Calculated properties

According to HSE06, Cs₂CaCl₂I₂(100) surface in I4/mmm, tetragonal (8.1 Å slab) has an EA of 1.42 eV.
At the r²SCAN level, bismuth on the selenium site (site 2 of 4) in a sheet of WMo₂Se₄Te₂ (1 in every 12 substituted) (remark: doubtful) shows an EA of 5.22 eV.